Calculated properties

Q: What does LDA give for the Ca_Na defect in NaMo3Se3 (P63/m) (1 of 4 replaced) (remark: doubtful: it includes the strain energy of another functional's geometry)?
A: The energy of substitution is -0.86 eV.

Q: What does LDA give for Ti2O3 (R-3c) (remark: doubtful)?
A: The D(E) averaged from about 0.2 eV below to about 0.2 eV above EF is 0.400 states/eV per atom.

Task: estimate the r²SCAN result for chalcopyrite CuInS2 (I-42d).
Answer: a 5.520 Å, c-axis length 11.13 Å, crystal density 4.748 g/cc, mean nearest-neighbour (NN) spacing 2.356 Å and separation of the closest pair of atoms 2.311 Å
Experiment gives it a = 5.528, c = 11.08 Å (chalcopyrite, 298 K) and a density of 4.75 g/cm³ (chalcopyrite).

Q: What does PBEsol give for a (0001) slab of Ti3Al (P63/mmc) (4.6 Å thick film)?
A: The work function φ is 4.27 eV.